- Ti₃Pd₂PtIn₃ (No. 189), +3.6% uniaxial deformation along [0001], cell otherwise fixed: r2SCAN mean nearest-neighbour (NN) spacing 2.779 Å, distance from palladium to the closest atom in its first coordination shell 2.727 Å, d_max from Pd to its first coordination shell 3.249 Å
- In₂Se (No. 12), under biaxial strain of +2.4% in the (100) plane, other dimensions fixed: PBEsol mean nearest-neighbour (NN) spacing 2.826 Å, distance from selenium to the closest atom in its first coordination shell 2.782 Å, d_max from Se to its first coordination shell 2.950 Å
- ordered SrNiSn₀.₅Si₁.₅ (No. 8), +1.5% uniaxial deformation along [100], cell otherwise fixed: r2SCAN mean nearest-neighbour (NN) spacing 2.577 Å, distance from strontium to the closest atom in its first coordination shell 3.159 Å, d_max from Sr to its first coordination shell 3.674 Å
- CdGeAs₂ (No. 122), constrained to the CdGeP₂ lattice: r2SCAN mean nearest-neighbour (NN) spacing 2.403 Å, avg. NN distance at the As site (4 neighbors) 2.449 Å
- gamma′-Ni₃Al (No. 221), +1.6% uniaxial deformation along [111], cell otherwise fixed: PBEsol mean nearest-neighbour (NN) spacing 2.488 Å, distance from nickel to the closest atom in its first coordination shell 2.488 Å, d_max from Ni to its first coordination shell 2.515 Å
- PtCo₂Pd (No. 156), constrained to the FeCo₂Pd lattice: PBEsol mean nearest-neighbour (NN) spacing 2.441 Å, avg. NN distance at the Pt site (12 neighbors) 2.616 Å
- Rb2NaNF6 (Fm-3m), on the lattice of Cs2NaNF6: HSE06 mean nearest-neighbour (NN) spacing 2.139 Å, avg. NN distance at the Rb site (12 neighbors) 3.065 Å
- AlInBi4Se8 (P2/m), +2% uniaxial strain along [100], other dimensions held: r2SCAN mean nearest-neighbour (NN) spacing 2.715 Å, distance from indium to the closest atom in its first coordination shell 2.755 Å, d_max from In to its first coordination shell 2.849 Å
- HfTi2Cu4Si4 (Imm2), +1% biaxial strain in the (010) plane, other dimensions held: r2SCAN mean nearest-neighbour (NN) spacing 2.435 Å, distance from copper to the closest atom in its first coordination shell 2.285 Å, d_max from Cu to its first coordination shell 2.474 Å
- Ru₃Ni₅ (No. 65), constrained to the Fe₃Ni₅ lattice: PBEsol mean nearest-neighbour (NN) spacing 2.456 Å, avg. NN distance at the Ru site (12 neighbors) 2.476 Å
- Na2LiSbS4 (I-4), on the lattice of Na2LiSbSe4: PBEsol mean nearest-neighbour (NN) spacing 2.569 Å, avg. NN distance at the S site (2 neighbors) 2.467 Å
- Cr₃Zn₃O₈ (No. 166), ++− spin pattern: PBEsol mean nearest-neighbour (NN) spacing 1.963 Å
- ordered In₀.₃₇₅Ga₀.₅Al₀.₁₂₅P (No. 6), +2.25% [100]/[010] shear strain: r2SCAN mean nearest-neighbour (NN) spacing 2.392 Å, distance from indium to the closest atom in its first coordination shell 2.491 Å, d_max from In to its first coordination shell 2.559 Å
- YAu5Al2 (I4/mmm), on the lattice of YPd5Al2: r2SCAN mean nearest-neighbour (NN) spacing 2.679 Å, average distance from the Au site to its first coordination shell 2.868 Å
- VNiCoGa (No. 216), constrained to the VIrCoGa lattice: r2SCAN mean nearest-neighbour (NN) spacing 2.570 Å, avg. NN distance at the Ni site (8 neighbors) 2.570 Å
- CdS₂O₇ (No. 2), constrained to the MgS₂O₇ lattice: PBEsol mean nearest-neighbour (NN) spacing 1.543 Å, avg. NN distance at the Cd site (6 neighbors) 2.222 Å